First-principles data

Task: estimate the PBEsol result for In₅NP₄ in R3m, rhombohedral (uniaxial strain ∥ [0001]: +3%, transverse dimensions constant) (remark: without LO-TO splitting).
Answer: highest optical phonon frequency at Γ 470 cm⁻¹

Q: What does HISS give for NbPtAl2 in P4/mmm (+1.5% uniaxial strain along [001], other dimensions held) (remark: without LO-TO splitting)?
A: The highest optical phonon frequency at Γ is 342 cm⁻¹.

Q: What does PET-OMat-S (machine-learned potential) give for NaBaAs in F-43m?
A: The Voigt–Reuss–Hill shear modulus is 9.99 GPa, the E_Hill is 26.39 GPa, the second-order elastic constant C11 is 46.63 GPa, the second-order elastic constant C12 is 13.47 GPa, the second-order elastic constant C44 is 7.03 GPa and the Voigt-Reuss-Hill Poisson ratio ν_VRH is 0.321.

Task: estimate the PBEsol result for InSr₂SbO₆ in C2/m, monoclinic (remark: without LO-TO splitting).
Answer: highest optical phonon frequency at Γ 729 cm⁻¹

Q: What does PBEsol give for Mg₂SiO₄ in Cmc2₁, orthorhombic (under biaxial strain of +2.4% in the (001) plane)?
A: The lowest Γ-point phonon frequency excluding acoustic modes (imaginary reported as negative) is 85.66 cm⁻¹, the average high-frequency dielectric constant is 3.368 and the directionally averaged long-wavelength refractive index is 1.835.
Experimentally, unstrained Mg2SiO4 (forsterite) has a refractive index of 1.67 (at 589 nm, single value for birefringent crystal).

Task: estimate the HISS result for Rh₄As₄SO₃ in Cm, monoclinic.
Answer: computed E_gap 1.70 eV

Task: estimate the PET-MAD-S 1.6 (machine-learned potential) result for the calcium nitride CaN₆ in Fddd, orthorhombic.
Answer: E_form -0.25 eV/atom
Experiment gives CaN6 (Fddd) a formation enthalpy of 14 kJ/mol (orthorhombic).

Q: What does HSE06 give for HfSnGe₂O₇ in C2, monoclinic?
A: The computed E_gap is 4.07 eV.

Task: estimate the HSE06 result for the copper aluminum tin sulfide CuAlSnS₄ in I4̄, tetragonal.
Answer: E_form -0.73 eV/atom

Task: estimate the r2SCAN result for the nickel tin oxide NiSnO₃ in R3̄, rhombohedral (under uniaxial strain of -1.5% in the [112̄0] direction) (remark: without LO-TO splitting).
Answer: highest optical phonon frequency at Γ 633 cm⁻¹

Task: estimate the HSE06 result for the beryllium zinc telluride BeZnTe₂ in P3m1, trigonal.
Answer: computed minimum vertical band gap 2.761 eV

Task: estimate the PBEsol result for VAg₃S₃Se in R3m, rhombohedral.
Answer: ΘD (elastic) 183.7 K

Task: estimate the r²SCAN+rVV10 result for the cobalt rhodium silicide Co₃RhSi₈ in Pm3̄m, cubic (remark: doubtful: it includes the strain energy of another functional's geometry).
Answer: E_form -0.44 eV/atom

Q: What does HSE06 give for Na2TlAsSe4 in I-42m?
A: The computed minimum vertical band gap is 2.366 eV.

Task: estimate the PBEsol result for the vanadium niobium carbide VNbC₂ in I4₁/amd, tetragonal.
Answer: volume 10.0 Å3/atom

Q: What does r²SCAN+D3(BJ) give for intermetallic ZrTiAg in I4mm, tetragonal (under uniaxial strain of +1% in the [100] direction)?
A: The density of states within about 0.2 eV of the Fermi energy is 0.572 states/eV per atom, the average Fermi velocity is 3.621 10⁵ m/s, the energy relative to the unstrained structure is 0.633 meV per atom and the uniaxial stress σ (positive in tension) is 1.084 GPa.